Calculated properties

| compound | symmetry | case | method | result |
|---|---|---|---|---|
| InB$_{3}$Al$_{2}$N$_{6}$ | P3m1 | - | DFT (LDA) | calculated lowest direct bandgap 0.730 eV |
| ZrTa$_{2}$ | I4/mmm | -3% [001] uniaxial strain | DFT-PBEsol | DOS within ~0.2 eV of E$_{F}$ 1.357 states/eV per atom; avg. Fermi velocity v$_{F}$ 3.543 10⁵ m/s; strain energy E$_{s}$ 7.829 meV/atom; uniaxial normal stress (compression negative) -4.198 GPa |
| ordered GeS$_{0.25}$Se$_{1.75}$ | C2 | biaxial ε$_{∥}$ = +0.5%, (010) plane | DFT-r2SCAN | unit cell dimension a 11.16 Å; unit-cell edge length b 5.940 Å; cell parameter along the c axis 11.26 Å; volumetric mass density 4.337 g cm⁻³; nearest-neighbor distance averaged over all atoms 2.339 Å; shortest bond length from S to its first coordination sphere 2.246 Å |
| Ge2Si3C3Sn2 | R3m | - | rev-vdW-DF2 | DOS within ~0.2 eV of E$_{F}$ 0.152 states/eV per atom |